Computed values

Crystal; Space group; System; Method; Remark; Result
a-SiO₂ (4.1 OH/nm²); -; "reaction O-H* + Hf(MeCp)2Me(OMe) → O-Hf(MeCp)2Me* + MeOH (Hf(MeCp)2Me(OMe) = methoxo(methyl)bis(methylcyclopentadienyl)hafnium) at a full inhibitor layer of trimethoxy(propyl)silane (bound by Si(nPr)(OMe)3 + H* → SiC5H13O2* + CH4O; 2.8 per nm²), less one molecule per cell,, A = 1.45 nm² per cell"; HSE06-D3(BJ)//r2SCAN+rVV10; "not checked against measurements; one patch of a glass that a learned potential made; the slab has a lower form"; "TS energy relative to separated reactants 0.08 eV; activation barrier from the adsorbed state 0.98 eV; shift of the transition-state energy by the inhibitor, inhibited less uninhibited surface, each at its best site 1.02 eV; ΔE, separated reactants → separated products -0.10 eV"
gas-phase reaction Al(C2H5)2I → Al(C2H5)(CH2)I + CH3; -; -; rev-vdW-DF2//PBE0-D3(BJ); not checked against measurements; reaction enthalpy at 298 K 343.0 kJ mol⁻¹
a 4-atom Mo cluster on monolayer MoSe2; -; lowest form found, unreacted with the surface; HSE06+D3(BJ)//r2SCAN+rVV10; "the same calculation in r2SCAN+rVV10 missed its lab check; rests on an intact structure that is metastable against reacting with the surface; the program warned about an electronic state"; "cluster binding energy per atom vs. separated adatoms on the surface (positive = bound) 1.44 eV; binding energy per atom relative to free atoms (positive = bound) 2.70 eV; fragmentation energy, N → 2 + 2 atoms, both fragments adsorbed 2.34 eV"
AlH₂F adsorbate on Al-terminated γ-TiAl (110); -; -; detailed balance with unit sticking on rev-vdW-DF2; "this method missed its lab check on binding energies; a bond is so stretched that an adsorbate may be little more than its pieces"; "common logarithm of the desorption rate coefficient k_des in s⁻¹ at 200 °C -3.5; common logarithm of the desorption rate coefficient k_des in s⁻¹ at 300 °C 0.0; common logarithm of the desorption rate coefficient k_des in s⁻¹ at 400 °C 2.5"
amorphous In-Ga-O with In:Ga = 1:2; -; "In atom (neighbours O at 2.19, 2.21, 2.23, 2.28 and 2.30 Å; H at 1.87 Å; nearest metal Ga at 3.14 Å; 1.87 Å from the defect) at interstitial H (charge -1; as H on metal; nearest metals In at 1.9 Å, In at 1.9 Å, Ga at 2.7 Å, Ga at 2.8 Å and Ga at 3.3 Å)"; HSE06 on r2SCAN geometries; "such values missed their lab check, which had only other elements; a learned potential made the glass; usually not the lowest form at this charge; the sign means little, as η is near 1"; "QCC C_Q for In-115 213 MHz; quadrupolar asymmetry 0.94"
chlorine-terminated Si(001)-2×1 surface; -; "reaction H2(g) + Cl* → H* + HCl(g) (exchange with a surface group; the two bonds swap partners) at a surface Ge atom next to Ge, A = 2.36 nm² per surface cell"; r2SCAN+rVV10; not checked against measurements; "activation energy from the adsorbed state 1.80 eV; transition state energy with respect to the isolated reactants 1.77 eV; energy barrier of the reverse surface reaction, from adsorbed products 1.44 eV"
a-HfO₂/ML-WS₂; -; "O atom (bonded to 3 Hf at 2.15 to 2.31 Å; 0.0 Å from the defect's centre; 2.0 Å into the amorphous HfO2 from the interface) at an O dangling bond (backed by three Hf) (charge -1; 2.0 Å into the amorphous HfO2 from the interface) in a stack"; r2SCAN ΔSCF on HSE06+D3(BJ) geometries; "atoms' shifts narrowly missed their lab check; one small model of the interface"; O 1s core-level shift (CLS) referenced to the same atom in the defect-free cell -2.51 eV
gas-phase reaction ZnMe2(CO) → ZnMe2 + CO; -; -; r2SCAN-D4//PBE0-D3(BJ); "not checked against measurements; a ligand is only loosely held"; bond dissociation enthalpy, ΔH_298 2.4 kJ mol⁻¹
bare α-Al2O3(0001); -; reaction Al(acnac)2* + Hacnac(g) → Al(acnac)3* + H* (on O) (acnac = 4-iminopent-2-en-2-olate) at a top Al atom (originally bonded to 3 O), 1.37 nm² cell; HSE06-D3(BJ)//r2SCAN+rVV10; "not checked against measurements; a state may be metastable; crowded by its periodic images"; energy of reaction for ligand uptake -1.63 eV
AlB2-type magnesium diboride; -; (0001) single crystal, in-plane transport perpendicular to [112̄0], fully diffuse surface scattering (p = 0); r2SCAN + a Boltzmann size-effect model; "not checked against measurements; its bulk resistivity comes from a calculation that missed its lab check"; "295 K resistivity of a square nanowire, 5 nm × 5 nm cross-section 22.8 μΩ cm; 295 K resistivity of a square nanowire, 10 nm × 10 nm cross-section 15.2 μΩ cm; 295 K resistivity of a square nanowire, 20 nm × 20 nm cross-section 11.0 μΩ cm"
V segregant at the coincidence interface between Cu(111) and β-Si₃N₄(0001); -; solute coverage 1 atom per 0.50 nm², 9:1 coincidence cell, 0° rotation, Si₃N₄ strained -0.3% and -0.3%; RPBE; "the same calculation in r2SCAN missed its lab check; an idealized interface, with no sites tried inside the Si3N4; the fracture surfaces are metastable; the conductor would break within itself first; includes a transfer of charge that parted faces wouldn't have"; ΔW_sep per solute atom (Rice-Wang), solute on the Si₃N₄ fracture surface, negative for embrittlement -0.71 eV
hydrogen-covered Si(001)-(2×1) surface, apart from the reaction site, with one arsenic atom in the nearest equivalent top-layer site that has no bond to the reaction site; -; reaction SiH2Cl2(g) → SiH2Cl* + Cl* (dissociative adsorption) at the two atoms of one dimer (bare Si and bare Si), As with no H attached, in-plane cell area 2.36 nm2; rev-vdW-DF2//r2SCAN+rVV10; not checked against measurements; "pre-reaction adsorption energy, negative when bound -0.42 eV; energy of the product relative to the separated reactants -2.26 eV"
gaseous Si(CF3)Cl; -; name: chloro(trifluoromethyl)silicon; ωB97M-V without VV10//ωB97X-D3(BJ); -; μ_tot 1.94 D
low-density a-InGaZnO₄ (ρ = 4.75 g/cm³); -; O atom (bonded to 1 In, 1 Ga and 2 Zn at 1.86 to 2.19 Å), defect-free, melt-quenched sample 3; DFT-r2SCAN; "such values missed their lab check; a learned potential made the glass; the sign means little, as η is near 1"; "¹⁷O quadrupolar coupling constant C_Q 1.71 MHz; quadrupolar asymmetry 0.99"
bare, unpassivated NiSi(010) (space group No. 62, Pnma setting, b shortest); -; "surface Si atom (bonded to 4 Ni and Si, and to S of the adsorbate; 0.1 Å above the adsorbate-free surface's top heavy atom) beside reacted SOCl2 (split into OS (on Ni and Si) and 2 × Cl (on Si)), adsorbed at a surface density of 0.89 × 10¹⁴ per cm²"; r2SCAN+rVV10; "the thin slab distorts; the surface is metastable, as it has a lower form; other products may be lower"; "shortest Si–Ni bond length 2.29 Å; maximum bond distance r_max(Si–Ni) 2.51 Å; internuclear distance of the silicon-silicon bond 2.44 Å; d(Si–S_ads) 2.28 Å"
3C-silicon carbide; F4̄3m, #216; Fe_Si; DFT-r2SCAN; this charge state isn't settled; "nearest-neighbor Fe-C distance (charge state +1) 1.89 Å; Δr(Fe) from the lattice site, q = +1 0.01 Å; nearest-neighbor Fe-C distance (charge state 0) 1.90 Å; Δr(Fe) from the lattice site, q = 0 0.00 Å"
zinc blende GaN with Sc on 37.5% of the cation sites; -; stress-free, one quasi-random Ga30Sc18N48 cell; DFT (LDA); -; unit-cell edge length a 4.587 Å
[Sn(C₆H₄O₂)(OH)₂(H₂O)₂](aq); -; "octahedral, singlet, ligand bound by 2 phenolic O; ligand, in any protonation state: catecholate"; ωB97M-V/SMD//B3LYP-D4 with no outer waters; -; "IAO charge on Sn 1.96 e; intrinsic atomic orbital charge on the catecholate ligand -1.24 e; average H2O ligand charge (IAO) 0.19 e; average OH ligand charge (IAO) -0.55 e; highest IAO charge on any H atom 0.446 e"
gaseous VCl3(SMe)⁺; -; singlet, cation of: trichloro(methanethiolato)vanadium; PBE0-D3(BJ)//ωB97X-D3(BJ); -; singlet–triplet electronic energy gap (E_T − E_S) 0.60 eV
antipolar orthorhombic (Pbca) Hf0.5Zr0.5O2 with La on 6.25% of the cation sites, Ge on 3.12% of the cation sites and compensating vacancies on 1.56% of the O sites; -; stress-free, one quasi-random Zr15Hf14La2GeO63 cell; r2SCAN+rVV10; -; "effective coordination number of La 6.7; average bond length l_av of La 2.400 Å; effective coordination number of Hf 6.6; average bond length l_av of Hf 2.127 Å; effective coordination number of Zr 6.7; average bond length l_av of Zr 2.150 Å"
the reaction CH2CN* → CHCN* + H* on Ni(111); -; -; harmonic transition-state theory on RPBE//rev-vdW-DF2; -; "log10 of the forward rate constant in s⁻¹ at 200 °C 3.8; log10 of the forward rate constant in s⁻¹ at 300 °C 5.4; log10 of the forward rate constant in s⁻¹ at 400 °C 6.5; log10 of the backward rate constant in site⁻¹ s⁻¹ at 300 °C and unit coverages 6.9"
self-trapped holes (a peroxide at charge +2) in amorphous Ga-Zn oxide (Ga:Zn = 1:5); -; -; HISS; "a learned potential made the glass; not checked against measurements, and a related check on crystals missed"; "site-to-site standard deviation of the +2/0 thermodynamic transition level (sites at the valence band edge) 0.13 eV; SD of ε(+2/0) − E_VBM over sites at the valence band top 0.13 eV"
pristine Ru(0001) slab; -; "band of the antisymmetric N-C stretch of CH3 bonded to N (mixed with the skeletal bend at Hf bonded to three N and three Ru; one mode per cell) at the reacting site after the step Hf(NMe2)4 → Hf(NMe2)3* + NMe2*, in-plane cell area of 1.0 nm²"; DFT-PBEsol; "not checked against measurements; the product may have lower forms"; IR band intensity per simulation cell (electric field along the surface normal) 5.8 km/mol
amorphous In-Zn oxide (In:Zn = 1:2); -; Zn atom (bonded to 4 O at 1.94 to 2.05 Å), defect-free, quenched sample 1; LAK on r2SCAN geometries; "such values missed their lab check; a learned potential made the glass"; C_Q (e²qQ/h) of ⁶⁷Zn 20.2 MHz